an unsupported 6-cation-layer (001) slab cleaved from ferroelectric o-HfO₂ (Pca21) (Zr-doped in the outermost cation plane of the positive polar face, 1 Hf replaced per 1×2 cell of 52 Å², 2 OH⁻ per cell added to that face and 2 H⁺ to the negative face, polar axis c) was studied in r2SCAN+rVV10 (remark: not checked against measurements), where its solution energy (taking up monoclinic ZrO2 and giving off monoclinic HfO2) equals -0.121 eV per Zr.